Computed values

With r²SCAN, we obtain for Ba4GeO (Cmcm) (remark: the magnetic order is undecided) a site magnetic moment (max.) of 0.06 μ_B, a μ_0M of 0.08 T and an absolute spin polarisation at the Fermi level of 53 %.
Calculations on Ca6Nb34C39 (I4/m) with r²SCAN (remark: the magnetic order is undecided) yield a site magnetic moment (max.) of 0.03 μ_B, a μ_0M of 0.01 T and an absolute spin polarisation at the Fermi level of 1 %.